Calculated properties

Within DFT-r2SCAN, Rh7Zn4P6 [Im-3m] is found to have a magnetic moment per atom of 0.00 μ_B/atom.

TiNbRe2 [Fm-3m] was studied in DFT-r2SCAN, where its magnetic moment per atom equals 0.00 μ_B/atom.